Task: estimate the r2SCAN+rVV10 result for Cu2CdTiSe4 (I-42m).
Answer: formation energy -0.67 eV/atom

Task: estimate the r2SCAN+rVV10 result for NaBe4P3 (R-3m).
Answer: formation energy -0.42 eV/atom

Q: What does r²SCAN give for ScNiSi2 (Cmcm)?
A: The formation energy is -0.77 eV/atom.

Task: estimate the r²SCAN result for PdCuAl2 (Fm-3m).
Answer: formation energy -0.57 eV/atom

Q: What does r2SCAN+rVV10 give for Pa5Bi3Sb (P6_3/mcm)?
A: The formation energy is -0.33 eV/atom.

Q: What does r2SCAN+rVV10 give for Zr2SiTe2 (R-3m)?
A: The formation energy is -0.94 eV/atom.

Task: estimate the r²SCAN result for Li2NiSb (F-43m).
Answer: formation energy -0.47 eV/atom

Task: estimate the r²SCAN result for BeMo2O7 (C2).
Answer: formation energy -2.20 eV/atom

Task: estimate the r²SCAN result for Mg2IrH2 (I4/mmm).
Answer: formation energy -0.34 eV/atom

Q: What does HSE06 give for BaCuScTe3 (Cmcm)?
A: The formation energy is -1.38 eV/atom.

Q: What does r²SCAN give for Ba2HfSnO6 (Fm-3m)?
A: The formation energy is -3.08 eV/atom.

Task: estimate the r²SCAN result for YRhGeH (P-6m2).
Answer: formation energy -0.83 eV/atom